Computed values

[DFT (r2SCAN)] cubic IrRh7 (Fm-3m, cubic): lattice parameter a = 7.610 Å, mass density = 13.75 g/cm3, average nearest-neighbor distance = 2.691 Å
[HSE06+D3] γ-InSe: calculated minimum direct band gap = 1.220 eV; vs experimental value: smallest direct gap = 1.35 eV (rhombohedral)